Computed values

Task: estimate the PBEsol result for AlLuLi2O4 (space group I-42m) (remark: without LO-TO splitting).
Answer: maximum zone-center phonon frequency (no LO-TO splitting) 706 cm⁻¹

Q: What does PET-MAD-S 1.6 (machine-learned potential) give for Zn3HfAg2 (space group P4/mmm) (remark: doubtful: it relaxed to a cell whose proportions differ from the given one's by over 8%; without LO-TO splitting)?
A: The maximum zone-center phonon frequency (no LO-TO splitting) is 183 cm⁻¹.